Computed values

Fe3CoPdNi (space group P3m1)
functional: WC
density of states N(E) averaged over approximately EF ± 0.2 eV: 0.804 states/eV per atom
spin polarisation near the Fermi level: -51.64 %
largest local magnetic moment (spin contribution): 2.665 μ_B

Pt2NbW (space group Cmmm)
functional: BEEF-vdW
remark: without LO-TO splitting
ω_max(Γ): 199 cm-1

Ag2CdSnS2Se2 (space group Aem2)
functional: r2SCAN
formation energy per atom: -0.34 eV atom⁻¹

Ta2W2S5Te3 (space group P3m1)
functional: LDA
density of states N(E) averaged over approximately EF ± 0.4 eV: 0.470 states/eV per atom

SrO6Br2 (space group C2/c)
functional: r2SCAN
compression modulus: 31 GPa

C14H12N2O4 (space group P-1), at a pressure of 3 GPa
functional: HSE06+D3(BJ)
theoretical band gap Eg: 3.39 eV

Mg4CuPdGe2 (space group P-6m2)
functional: r2SCAN
formation energy per atom: -0.23 eV atom⁻¹

CuGePS (space group R3m)
functional: PBEsol
frequency of the lowest Γ-point optical mode (negative values denote imaginary frequencies): 71.87 cm-1

AlCuSiTe4 (space group I-4)
functional: PBEsol
remark: without LO-TO splitting
ω_max(Γ): 347 cm-1

CuLi3I4 (space group Amm2)
functional: PBEsol
frequency of the lowest Γ-point optical mode (negative values denote imaginary frequencies): 28.43 cm-1
average high-frequency dielectric constant: 3.935
isotropically averaged refractive index n(λ → ∞): 1.984

ordered InAs0.25Sb0.75 (space group Amm2)
functional: MACE-MPA-0 (machine-learned potential)
energy relative to the Pmm2 ordering: 3.560 meV atom⁻¹

Pt7PdW2Mo2 (space group Pmm2), +0.75% (001) biaxial strain
functional: r2SCAN
average volume per atom: 15.3 Å³/atom

TbTe (space group Fm-3m), +2% biaxial strain in the (110) plane
functional: PBEsol
mass per unit volume: 8.010 g/cm^3
average nearest-neighbour interatomic distance: 3.079 Å
shortest bond length from Te to its first coordination sphere: 3.079 Å
longest Te–X distance (X = first-shell neighbor): 3.135 Å

NiZr3O (space group Cmcm), +2.25% (010) biaxial strain
functional: r2SCAN
average volume per atom: 16.5 Å³/atom

V3Se2Te4 (space group P-6m2)
functional: optB86b-vdW
total magnetic moment per atom: 0.29 μB/atom

zinc-blende MgSe (space group F-43m), -1.5% biaxial strain in the (001) plane
functional: DSH
theoretical Eg^dir: 4.509 eV
median optical transition energy: 8.182 eV
lab value: unstrained MgSe (zinc blende, F-43m): band gap 4.05 eV (300 K)

NiLaSi (space group I41md)
functional: PBEsol
average volume per atom: 19.7 Å³/atom

Pt3AgAu (space group P1)
functional: PBEsol
formation energy per atom: 0.00 eV atom⁻¹

BiBaN3 (space group Pm-3m), same cell size and shape as BaBiO3
functional: r2SCAN
compression modulus: 100 GPa

ReWNb2S8 (space group Pmm2), same cell size and shape as Nb2WReSe8
functional: r2SCAN+rVV10
remark: doubtful: two programs disagree under rVV10
largest local magnetic moment (spin contribution): 0.462 μ_B

Mn3Cr (space group Pm-3m)
functional: PBEsol
density of states N(E) averaged over approximately EF ± 0.2 eV: 1.317 states/eV per atom
average Fermi velocity: 3.972 10⁵ m/s
Voigt–Reuss–Hill shear modulus: 111.8 GPa
Young's modulus (Voigt–Reuss–Hill average): 298.3 GPa
stiffness matrix element C11: 382.3 GPa
stiffness matrix element C12: 256.9 GPa

Mn2Ir (space group C2/m)
functional: BEEF-vdW
density of states N(E) averaged over approximately EF ± 0.2 eV: 1.030 states/eV per atom

wurtzite Si0.5Ge0.5
functional: MACE-MPA-0 (machine-learned potential)
stiffness matrix element C44: 41.86 GPa
Poisson's ratio (Voigt–Reuss–Hill average): 0.250
estimated Vickers hardness (empirical correlation): 7.012 GPa
longitudinal wave velocity of the polycrystalline aggregate: 6.032 km s⁻¹
polycrystalline transverse sound velocity: 3.485 km s⁻¹
θD from the mean sound velocity: 411.9 K

SnAl4SiTe2 (space group I-4)
functional: PBEsol
remark: doubtful
electron effective mass m*: 0.34 m₀

Cd3SbBr3 (space group Pm-3m), -3.6% (111) biaxial strain
functional: SCAN
average volume per atom: 27.1 Å³/atom

LuSeCl (space group Pmmn)
functional: DD-r2SCANH
theoretical band gap Eg: 3.73 eV

TaYMg2O6 (space group R3)
functional: LDA
remark: doubtful: it includes the strain energy of another functional's geometry
formation energy per atom: -3.35 eV atom⁻¹

Pt2ZrSc3 (space group P4/mmm)
functional: r2SCAN
formation energy per atom: -0.89 eV atom⁻¹

ordered Ti0.8Zr0.2Fe (space group P4/mmm), at a pressure of 6 GPa
functional: PET-OMat-S (machine-learned potential)
stiffness matrix element C44: 72.59 GPa
Poisson's ratio (Voigt–Reuss–Hill average): 0.312
longitudinal wave velocity of the polycrystalline aggregate: 6.642 km s⁻¹
polycrystalline transverse sound velocity: 3.470 km s⁻¹
θD from the mean sound velocity: 491.0 K

Sn2ZrHfS4Se4 (space group C2/m)
functional: rev-vdW-DF2
mass per unit volume: 5.510 g/cm^3
average nearest-neighbour interatomic distance: 2.638 Å
lattice parameter a: 24.77 Å
b: 3.722 Å
c lattice constant: 6.441 Å
lattice parameter β (conventional cell): 105.0 deg

Ta2Si (space group I4/mcm), uniaxially strained by +2.4% along [110]
functional: vdW-DF3-opt1
average volume per atom: 16.2 Å³/atom

InAg7 (space group Fmmm), same cell size and shape as Ag7Al
functional: HSE06
density of states N(E) averaged over approximately EF ± 0.2 eV: 0.213 states/eV per atom